Computed values

* cubic BaNbO3(111) grown on hexagonal Pd2Si(11-21): r2SCAN+rVV10 ideal work of separation (W_sep) 3.38 J m-2, smallest cross-interface atomic separation 2.62 angstrom, V_CPD -0.94 eV
* interface of GaSb with AlSb on a (001) AlAs0.25Sb0.75 substrate: HSE06 with spin–orbit coupling ΔEc (AlSb relative to GaSb) 0.242 eV, ΔEv (GaSb relative to AlSb) 0.453 eV, theoretical band gap Eg of GaSb 0.650 eV, theoretical band gap Eg of AlSb 1.344 eV [experimental value: the interface of GaSb with AlSb: conduction band offset 0.487 eV (AlSb's edge is the higher, 300 K), valence band offset 0.39 eV (in size, (100) face, AlSb on GaSb(100), photoemission)]